First-principles data

formula	case	method	remark	argon–host closest-approach distance [angstrom]	N_c of Ar
an extra Ar atom in amorphous TaN	mean over cells, at the most stable site	r2SCAN	a most stable site has a host atom moved to another place, and a lower one may have been missed; a learned potential made the glass	2.59	13.3